Simulation summary

According to rVV10, SnGeSSe (Pmn2$_{1}$) has a hole eff. mass (directional harmonic avg.) of 0.460 mₑ, a VRH shear modulus G of 16.26 GPa, a Young's modulus E in the Hill approximation of 41.16 GPa and a Poisson's ratio (Voigt–Reuss–Hill average) of 0.266.
At the mTASK level, Cd$_{2}$Zn$_{2}$SSe$_{3}$ (P3m1) shows a hole eff. mass (directional harmonic avg.) of 0.470 mₑ.
At the DFT-PBEsol level, Y6ZnGeN8 (P-42m) shows a hole eff. mass (directional harmonic avg.) of 1.646 mₑ, a VRH shear modulus G of 28.46 GPa, a Young's modulus E in the Hill approximation of 79.11 GPa, a C11 of 145.7 GPa and a C12 of 106.1 GPa.
At the r2SCAN+D3(BJ)-ATM level, HfZrS$_{3}$Se (Cm) shows a hole eff. mass (directional harmonic avg.) of 0.371 mₑ.